Calculated properties

| Formula | Symmetry | Theory | D(E$_F$) [per eV per atom] |
|---|---|---|---|
| Pd$_{14}$CuGe | Amm2 | r2SCAN meta-GGA | 1.15 |
| SrScPt$_2$In | I$\bar{4}$m2 | r2SCAN meta-GGA | 0.57 |
| LaRh$_2$Al$_2$ | P4/nmm | r2SCAN meta-GGA | 0.46 |
| YSeS | P2$_1$/c | r2SCAN meta-GGA | 0.060 |
| TiPd4Zn5 | P4/mmm | r2SCAN meta-GGA | 0.39 |
| intermetallic CePd2Al2 | P4/nmm, No. 129 | r2SCAN meta-GGA | 0.73 |
| Ti$_{10}$GaSb$_6$ | P$\bar{3}$1m | r2SCAN meta-GGA | 0.65 |
| MoPt | Pmma | r2SCAN meta-GGA | 0.69 |